crystal & symmetry & functional & electron band mass [m_e] \\
\hline
CaMgSe2 & R-3m & r2SCAN & 0.45 \\